r²SCAN+rVV10 gives monoclinic Hg<sub>2</sub>Cr<sub>2</sub>O<sub>8</sub>·H<sub>2</sub>O (space group C2/c) an energy offset between the first and second valence bands of 0.00 eV.
r²SCAN+U gives rhombohedral Ba4 Fe3 Ni1 O12 (space group R-3m) a first-neighbor distance r(Ni–O) of 1.87 angstrom, a first-neighbor distance r(Fe–O) of 1.91 angstrom and a first-neighbor distance r(Ba–O) of 2.84 angstrom.
r2SCAN predicts that monoclinic Ca3 N6 Pu1 Th2 (space group C2/m) has a cell volume per atom of 16 Å3/atom.
r2SCAN gives hexagonal Ge1 Mn1 Ta1 (space group P-62m) an abs(m<sub>spin</sub>) on Mn (SOC) of 2.95 μB and a total spin magnetic moment with spin-orbit coupling of 0.82 μB per formula unit.